Calculated properties

formula & symmetry & system & method & remark & top optical phonon [cm⁻¹] \\
\hline
monoclinic GeTiO$_{4}$ & #9 & - & r²SCAN+D3(BJ) & without LO-TO splitting & 1023 \\
VNb & Fd-3m & - & r2SCAN & without LO-TO splitting & 237 \\
wurtz-stannite MgCu$_{2}$SiS$_{4}$ & - & +0.5% biaxial strain in the (001) plane & r2SCAN & without LO-TO splitting & 512 \\
monoclinic Pd$_{3}$NaAg$_{2}$O$_{6}$ & #10 & - & SevenNet-0 (machine-learned potential) & without LO-TO splitting & 498 \\
PdNb2Se6 & C2/m & on the lattice of PdNb2S6 & rVV10 & without LO-TO splitting & 295 \\
rhombohedral Cs$_{2}$AuH & #166 & - & WC & without LO-TO splitting & 529 \\
monoclinic BClBrI & #11 & at 2 GPa & HSE06+D3 & without LO-TO splitting & 910 \\
orthorhombic B$_{4}$PAs$_{2}$Sb & #25 & - & GFN1-xTB (tight binding) & without LO-TO splitting & 744 \\
tetragonal BaVN$_{2}$ & #129 & - & HSE06 & without LO-TO splitting & 783 \\
hexagonal TeAsBr & #186 & on the lattice of TeAsCl & MACE-MPA-0+D3(BJ) (machine-learned potential) & without LO-TO splitting & 239 \\
rhombohedral CdHgZn$_{2}$Te$_{4}$ & #160 & - & r2SCAN & without LO-TO splitting & 183 \\
trigonal HfTi$_{3}$Si$_{2}$ & #164 & - & MACE-MPA-0 (machine-learned potential) & without LO-TO splitting & 351 \\